First-principles data

With PBEsol ΔSCF on r2SCAN+rVV10 geometries, we obtain for a C atom (in C4H11HfO2; bonded to 2 H, O and C; one of 2 alike) of the adsorbed product of the step O-Hf(OEt)3* → O-HfH(OEt)2* + MeCH=O (earlier: Hf(OEt)4 monomer binds at O-H and loses OEt as EtOH) on α-cristobalite SiO<sub>2</sub>(101) slab with single (Q3) silanols at a coverage of 4.9 nm⁻² (at a coverage of 0.61/nm²) (remark: its lab check passed, but had no case like this; the product may have lower forms) a C 1s binding energy (referenced to the vacuum level of the adsorbate-free surface, calibrated to one measured line) of 291.90 eV.

Calculations on a C atom (in C8H24N4Ta; bonded to 3 H and N; one of 8 alike) of the adsorbed product of the step Ta(NMe2)5 → Ta(NMe2)4* + NMe2* on bare (-111) surface of monoclinic HfO<sub>2</sub> (at a coverage of 0.76/nm²) with HSE06 ΔSCF on r2SCAN+rVV10 geometries (remark: its lab check passed, but had no case like this; the product may have lower forms) yield a C 1s binding energy (referenced to the vacuum level of the adsorbate-free surface, calibrated to one measured line) of 290.96 eV.